Calculated properties

formula	case	method	remark	result
isolated Cr⁰–Xe⁰ atom pair	different orbitals for different spins, lowest state found	scalar-relativistic r2SCAN	-	net number of unpaired electrons at 1.3 Å 4; net number of unpaired electrons at 1.4 Å 4; net number of unpaired electrons at 1.5 Å 4; net number of unpaired electrons at 1.6 Å 4; net number of unpaired electrons at 1.8 Å 4; net number of unpaired electrons at 2 Å 6
isolated Sn⁰–Ta⁰ atom pair	different orbitals for different spins, lowest state found	scalar-relativistic CCSD(T)	less sure, as one determinant describes the pair poorly; unlike r2SCAN's	net number of unpaired electrons at 1.6 Å 1
isolated Zr⁰–Sb⁰ atom pair	different orbitals for different spins, lowest state found	scalar-relativistic PBE0	unlike r2SCAN's	net number of unpaired electrons at 0.35 Å 1
isolated Sr⁰–Mo⁰ atom pair	different orbitals for different spins, lowest state found	scalar-relativistic r2SCAN	-	net number of unpaired electrons at 0.4 Å 2; net number of unpaired electrons at 0.45 Å 0.00; net number of unpaired electrons at 0.5 Å 0.00; net number of unpaired electrons at 0.6 Å 0.00; net number of unpaired electrons at 0.7 Å 0.00; net number of unpaired electrons at 0.8 Å 0.00
an isolated pair of neutral Hg and Pb atoms	lowest electronic state found, spin-unrestricted	scalar-relativistic r2SCAN	-	net number of unpaired electrons at 1.8 Å 2; net number of unpaired electrons at 2 Å 2; net number of unpaired electrons at 2.2 Å 2; net number of unpaired electrons at 2.4 Å 2; net number of unpaired electrons at 2.6 Å 2; net number of unpaired electrons at 2.8 Å 2
an isolated pair of neutral Cl and La atoms	lowest electronic state found, spin-unrestricted	scalar-relativistic r2SCAN	spin-contaminated, so the true ground state's may differ	net number of unpaired electrons at 0.3 Å 0.00; net number of unpaired electrons at 0.8 Å 0.00; net number of unpaired electrons at 1.3 Å 0.00
isolated Ar⁰–Zr⁰ atom pair	different orbitals for different spins, lowest state found	scalar-relativistic r2SCAN	-	net number of unpaired electrons at 0.7 Å 2; net number of unpaired electrons at 0.8 Å 2; net number of unpaired electrons at 0.9 Å 2; net number of unpaired electrons at 1 Å 2; net number of unpaired electrons at 1.1 Å 4; net number of unpaired electrons at 2.2 Å 4
isolated Co⁰–W⁰ atom pair	different orbitals for different spins, lowest state found	scalar-relativistic LDA	unlike r2SCAN's	net number of unpaired electrons at 0.45 Å 1; net number of unpaired electrons at 0.7 Å 3
isolated Na⁰–Kr⁰ atom pair	different orbitals for different spins, lowest state found	scalar-relativistic r2SCAN	-	net number of unpaired electrons at 1.8 Å 1; net number of unpaired electrons at 2 Å 1; net number of unpaired electrons at 2.2 Å 1; net number of unpaired electrons at 2.4 Å 1; net number of unpaired electrons at 2.6 Å 1; net number of unpaired electrons at 2.8 Å 1
an isolated pair of neutral Co and Br atoms	lowest electronic state found, spin-unrestricted	scalar-relativistic CCSD(T)	unlike r2SCAN's	net number of unpaired electrons at 1 Å 0.00
isolated Mn⁰–Ga⁰ atom pair	different orbitals for different spins, lowest state found	scalar-relativistic r2SCAN	-	net number of unpaired electrons at 0.25 Å 0.00; net number of unpaired electrons at 0.3 Å 0.00; net number of unpaired electrons at 0.35 Å 0.00; net number of unpaired electrons at 0.4 Å 0.00; net number of unpaired electrons at 0.45 Å 0.00; net number of unpaired electrons at 0.5 Å 0.00
an isolated pair of neutral Si and Cr atoms	lowest electronic state found, spin-unrestricted	scalar-relativistic CCSD(T)	unlike r2SCAN's	net number of unpaired electrons at 0.8 Å 2; net number of unpaired electrons at 1.1 Å 2; net number of unpaired electrons at 1.2 Å 2
isolated Ca⁰–Ta⁰ atom pair	different orbitals for different spins, lowest state found	scalar-relativistic r2SCAN	-	net number of unpaired electrons at 0.7 Å 1; net number of unpaired electrons at 0.8 Å 1; net number of unpaired electrons at 0.9 Å 3; net number of unpaired electrons at 1 Å 1; net number of unpaired electrons at 1.1 Å 3; net number of unpaired electrons at 1.2 Å 3
isolated Pd⁰–Pt⁰ atom pair	different orbitals for different spins, lowest state found	scalar-relativistic CCSD(T)	unlike r2SCAN's	net number of unpaired electrons at 1.6 Å 0.00
an isolated pair of neutral O and K atoms	lowest electronic state found, spin-unrestricted	scalar-relativistic r2SCAN	-	net number of unpaired electrons at 1.4 Å 1; net number of unpaired electrons at 1.5 Å 1; net number of unpaired electrons at 1.6 Å 1; net number of unpaired electrons at 1.8 Å 1
an isolated pair of neutral Si and Fe atoms	lowest electronic state found, spin-unrestricted	scalar-relativistic MP2	unlike r2SCAN's	net number of unpaired electrons at 0.9 Å 0.00; net number of unpaired electrons at 1.2 Å 0.00; net number of unpaired electrons at 1.3 Å 0.00; net number of unpaired electrons at 1.6 Å 0.00; net number of unpaired electrons at 1.8 Å 0.00; net number of unpaired electrons at 2 Å 6
isolated F⁰–K⁰ atom pair	different orbitals for different spins, lowest state found	scalar-relativistic r2SCAN	spin-contaminated, so the true ground state's may differ	net number of unpaired electrons at 0.125 Å 0.00; net number of unpaired electrons at 0.15 Å 0.00; net number of unpaired electrons at 0.2 Å 0.00; net number of unpaired electrons at 0.25 Å 0.00; net number of unpaired electrons at 0.3 Å 0.00; net number of unpaired electrons at 0.35 Å 0.00
isolated Si⁰–Ta⁰ atom pair	different orbitals for different spins, lowest state found	scalar-relativistic r2SCAN	-	net number of unpaired electrons at 2.2 Å 3
isolated Fe⁰–Y⁰ atom pair	different orbitals for different spins, lowest state found	scalar-relativistic r2SCAN	spin-contaminated, so the true ground state's may differ	net number of unpaired electrons at 1.8 Å 1; net number of unpaired electrons at 2 Å 1
an isolated pair of neutral Ta and Bi atoms	lowest electronic state found, spin-unrestricted	scalar-relativistic ωB97M-V	unlike r2SCAN's	net number of unpaired electrons at 2.2 Å 0.00
an isolated pair of neutral Mn and Rb atoms	lowest electronic state found, spin-unrestricted	scalar-relativistic Hartree-Fock	unlike r2SCAN's	net number of unpaired electrons at 2 Å 6; net number of unpaired electrons at 2.2 Å 6; net number of unpaired electrons at 2.4 Å 6; net number of unpaired electrons at 2.6 Å 6; net number of unpaired electrons at 2.8 Å 6; net number of unpaired electrons at 3 Å 6
isolated Ca⁰–Br⁰ atom pair	different orbitals for different spins, lowest state found	scalar-relativistic r2SCAN	-	net number of unpaired electrons at 0.25 Å 1; net number of unpaired electrons at 0.3 Å 1; net number of unpaired electrons at 0.35 Å 1; net number of unpaired electrons at 0.4 Å 1; net number of unpaired electrons at 0.45 Å 1; net number of unpaired electrons at 0.5 Å 1
isolated Zr⁰–I⁰ atom pair	different orbitals for different spins, lowest state found	scalar-relativistic Hartree-Fock	unlike r2SCAN's	net number of unpaired electrons at 0.5 Å 7; net number of unpaired electrons at 1.2 Å 3; net number of unpaired electrons at 1.3 Å 5; net number of unpaired electrons at 1.4 Å 5; net number of unpaired electrons at 2.2 Å 3
isolated Sc⁰–Ga⁰ atom pair	different orbitals for different spins, lowest state found	scalar-relativistic Hartree-Fock	unlike r2SCAN's	net number of unpaired electrons at 0.3 Å 4; net number of unpaired electrons at 0.45 Å 0.00; net number of unpaired electrons at 1.1 Å 4; net number of unpaired electrons at 1.2 Å 4; net number of unpaired electrons at 1.5 Å 2; net number of unpaired electrons at 1.6 Å 2
an isolated pair of neutral B and Cs atoms	lowest electronic state found, spin-unrestricted	scalar-relativistic ωB97M-V	unlike r2SCAN's	net number of unpaired electrons at 0.8 Å 0.00
isolated Se⁰–Xe⁰ atom pair	different orbitals for different spins, lowest state found	scalar-relativistic r2SCAN	-	net number of unpaired electrons at 0.3 Å 4; net number of unpaired electrons at 0.35 Å 0.00; net number of unpaired electrons at 0.4 Å 2; net number of unpaired electrons at 0.5 Å 4; net number of unpaired electrons at 0.6 Å 4; net number of unpaired electrons at 0.7 Å 0.00
an isolated pair of neutral Ne and Na atoms	lowest electronic state found, spin-unrestricted	scalar-relativistic LDA	unlike r2SCAN's	net number of unpaired electrons at 0.45 Å 1; net number of unpaired electrons at 0.5 Å 1
an isolated pair of neutral Fe and As atoms	lowest electronic state found, spin-unrestricted	scalar-relativistic r2SCAN	-	net number of unpaired electrons at 0.25 Å 1; net number of unpaired electrons at 0.3 Å 3; net number of unpaired electrons at 0.35 Å 1; net number of unpaired electrons at 0.4 Å 1; net number of unpaired electrons at 0.45 Å 1; net number of unpaired electrons at 0.5 Å 1
isolated Ne⁰–Au⁰ atom pair	different orbitals for different spins, lowest state found	scalar-relativistic r2SCAN	-	net number of unpaired electrons at 2 Å 1; net number of unpaired electrons at 2.2 Å 1; net number of unpaired electrons at 2.4 Å 1; net number of unpaired electrons at 2.6 Å 1; net number of unpaired electrons at 2.8 Å 1
an isolated pair of neutral N and Rb atoms	lowest electronic state found, spin-unrestricted	scalar-relativistic r2SCAN	-	net number of unpaired electrons at 2 Å 2; net number of unpaired electrons at 2.2 Å 2
isolated Sb⁰–La⁰ atom pair	different orbitals for different spins, lowest state found	scalar-relativistic MP2	unlike r2SCAN's	net number of unpaired electrons at 0.6 Å 0.00; net number of unpaired electrons at 0.8 Å 2
isolated Ti⁰–Zn⁰ atom pair	different orbitals for different spins, lowest state found	scalar-relativistic MP2	unlike r2SCAN's	net number of unpaired electrons at 1.4 Å 0.00; net number of unpaired electrons at 1.5 Å 0.00